Simulation summary

With r²SCAN, we obtain for Nd3OsO7 (space group Cmcm, no. 63) a mean Bader basin volume (Nd) of 16.3 Å³, a mean Bader basin volume (Os) of 10.8 Å³ and a mean Bader basin volume (O) of 13.5 Å³.

Calculations on AlBC (space group P-6m2, no. 187) with r²SCAN yield a mean Bader basin volume (Al) of 11.6 Å³, a mean Bader basin volume (B) of 2.6 Å³ and a mean Bader basin volume (C) of 14.6 Å³.

Calculations on LaGdOs2P2O2 (space group P4mm, no. 99) with r²SCAN yield a mean Bader basin volume (La) of 18.9 Å³, a mean Bader basin volume (Gd) of 15.5 Å³, a mean Bader basin volume (Os) of 18.5 Å³, a mean Bader basin volume (P) of 18.3 Å³ and a mean Bader basin volume (O) of 13.0 Å³.

Calculations on BaCa2F8 (space group C2/m) with r²SCAN yield a mean Bader basin volume (Ba) of 23.6 Å³, a mean Bader basin volume (Ca) of 11.4 Å³ and a mean Bader basin volume (F) of 14.5 Å³.

Calculations on TiIrPtZn (space group F-43m) with r²SCAN yield a mean Bader basin volume (Ti) of 8.7 Å³, a mean Bader basin volume (Ir) of 19.8 Å³, a mean Bader basin volume (Pt) of 19.3 Å³ and a mean Bader basin volume (Zn) of 10.3 Å³.

With r²SCAN, we obtain for TaMo6 (space group I4/mmm, no. 139) a mean Bader basin volume (Ta) of 15.2 Å³ and a mean Bader basin volume (Mo) of 16.1 Å³.

With r²SCAN, we obtain for Rb2BeH4 (space group Pnma, no. 62) a mean Bader basin volume (Rb) of 27.8 Å³, a mean Bader basin volume (Be) of 2.2 Å³ and a mean Bader basin volume (H) of 14.5 Å³.

Calculations on Sr3Ce2UAs6 (space group C2/m, no. 12) with r2SCAN+rVV10 yield a mean Bader basin volume (Sr) of 19.9 Å³, a mean Bader basin volume (Ce) of 21.2 Å³, a mean Bader basin volume (U) of 21.4 Å³ and a mean Bader basin volume (As) of 36.1 Å³.

With r²SCAN, we obtain for Lu3PtAl3Si2 (space group P-62m, no. 189) a mean Bader basin volume (Lu) of 14.8 Å³, a mean Bader basin volume (Pt) of 34.8 Å³, a mean Bader basin volume (Al) of 9.2 Å³ and a mean Bader basin volume (Si) of 28.5 Å³.

With r2SCAN+rVV10, we obtain for Y4BiS2 (space group Cmcm, no. 63) a mean Bader basin volume (Y) of 18.5 Å³, a mean Bader basin volume (Bi) of 44.1 Å³ and a mean Bader basin volume (S) of 27.7 Å³.

Calculations on Mg4IrPdIn2 (space group P-6m2, no. 187) with r²SCAN yield a mean Bader basin volume (Mg) of 7.1 Å³, a mean Bader basin volume (Ir) of 41.0 Å³, a mean Bader basin volume (Pd) of 35.4 Å³ and a mean Bader basin volume (In) of 25.8 Å³.

Calculations on Hf3Mn4Si4 (space group Immm) with r²SCAN yield a mean Bader basin volume (Hf) of 14.0 Å³, a mean Bader basin volume (Mn) of 12.8 Å³ and a mean Bader basin volume (Si) of 18.2 Å³.

Calculations on EuZn2Si2O7 (space group Cmcm, no. 63) with r²SCAN yield a mean Bader basin volume (Eu) of 20.7 Å³, a mean Bader basin volume (Zn) of 10.5 Å³, a mean Bader basin volume (Si) of 2.9 Å³ and a mean Bader basin volume (O) of 16.1 Å³.

With r2SCAN+rVV10, we obtain for C8H16Cl2CuHg2N8 (space group P-1) a mean Bader basin volume (Cu) of 10.7 Å³, a mean Bader basin volume (Hg) of 24.9 Å³, a mean Bader basin volume (C) of 10.4 Å³, a mean Bader basin volume (N) of 16.8 Å³, a mean Bader basin volume (H) of 4.9 Å³ and a mean Bader basin volume (Cl) of 32.9 Å³.

Calculations on Mg2PdAu6 (space group C2/m) with r²SCAN yield a mean Bader basin volume (Mg) of 5.5 Å³, a mean Bader basin volume (Pd) of 18.3 Å³ and a mean Bader basin volume (Au) of 20.6 Å³.

With r²SCAN, we obtain for LuRe2 (space group P63/mmc, no. 194) a mean Bader basin volume (Lu) of 13.5 Å³ and a mean Bader basin volume (Re) of 20.1 Å³.

Calculations on Li3PaSe4 (space group P2/c, no. 13) with r²SCAN yield a mean Bader basin volume (Li) of 4.0 Å³, a mean Bader basin volume (Pa) of 19.7 Å³ and a mean Bader basin volume (Se) of 36.5 Å³.

With r2SCAN+rVV10, we obtain for C15H14Br2N2O3 (space group P-1, no. 2) a mean Bader basin volume (C) of 9.9 Å³, a mean Bader basin volume (H) of 5.7 Å³, a mean Bader basin volume (O) of 16.4 Å³, a mean Bader basin volume (N) of 12.1 Å³ and a mean Bader basin volume (Br) of 34.8 Å³.

With r²SCAN, we obtain for LaCuOTe (space group P4/nmm, no. 129) a mean Bader basin volume (La) of 20.0 Å³, a mean Bader basin volume (Cu) of 14.8 Å³, a mean Bader basin volume (O) of 13.6 Å³ and a mean Bader basin volume (Te) of 33.4 Å³.

With r²SCAN, we obtain for Na4Np3ZrS8 (space group R-3m, no. 166) a mean Bader basin volume (Na) of 9.3 Å³, a mean Bader basin volume (Np) of 20.8 Å³, a mean Bader basin volume (Zr) of 14.1 Å³ and a mean Bader basin volume (S) of 31.6 Å³.

With r²SCAN, we obtain for AgZrSnS4 (space group Imma, no. 74) a mean Bader basin volume (Ag) of 22.7 Å³, a mean Bader basin volume (Zr) of 12.9 Å³, a mean Bader basin volume (Sn) of 17.2 Å³ and a mean Bader basin volume (S) of 27.1 Å³.

Calculations on In3GaSb4 (space group P-43m, no. 215) with r2SCAN+rVV10 yield a mean Bader basin volume (In) of 27.3 Å³, a mean Bader basin volume (Ga) of 21.4 Å³ and a mean Bader basin volume (Sb) of 40.3 Å³.

With r²SCAN, we obtain for MgHf2Ti3N6 (space group C2/m) a mean Bader basin volume (Mg) of 4.5 Å³, a mean Bader basin volume (Hf) of 10.4 Å³, a mean Bader basin volume (Ti) of 8.0 Å³ and a mean Bader basin volume (N) of 12.4 Å³.

Calculations on TiNiGe (space group Pnma, no. 62) with r²SCAN yield a mean Bader basin volume (Ti) of 10.3 Å³, a mean Bader basin volume (Ni) of 13.2 Å³ and a mean Bader basin volume (Ge) of 17.6 Å³.